DFT results

Task: estimate the r2SCAN+SOC result for a neutral Al vacancy (site 1 of 2) in Hf4Ta2Al3C3 (C2/c) (24-atom cell).
Answer: electronic density of states near the Fermi level (within about 0.4 eV) 0.435 states/eV per atom

Task: estimate the HSE06 hybrid DFT result for a Ga atom occupying a Sb lattice site (6-fold site) in hexagonal potassium vanadium antimonide (KV3Sb5) (P6/mmm) (substituted fraction x = 1/15).
Answer: electronic density of states near the Fermi level (within about 0.4 eV) 0.408 states/eV per atom

Q: What does HSE06 hybrid DFT give for a neutral Sc vacancy in ScHfN (P3m1) (27-atom cell)?
A: The electronic density of states near the Fermi level (within about 0.4 eV) is 0.505 states/eV per atom.

Task: estimate the DFT (PBEsol) result for a neutral Nb monovacancy (site 1 of 2) in tetragonal Nb3WMo4 (P4/mmm) (calculated in a cell of 32 atoms).
Answer: electronic density of states near the Fermi level (within about 0.4 eV) 0.698 states/eV per atom